First-principles data

We ran DFT-r2SCAN on a neutral Ba vacancy in BaSbAs2 (C2/m) (32-atom cell) and found that its average outward relaxation of the first-neighbor shell around the defect is -0.008 Å and its largest displacement of a host atom is 0.275 Å.